DFT results

Calculations on a neutral Ba vacancy (VBa) in barium calcium tungstate (space group I4/m) (cell size N_atoms = 40) with DFT-PBE yield a M_tot per cell of 2.002 μB and a maximum atom-resolved spin moment of 0.117 μB.
Calculations on Pb substituting for Sc in ScPO4 (space group I-4) (1 in 4) with mBJ yield a M_tot per cell of 1 μB and a maximum atom-resolved spin moment of 0.180 μB.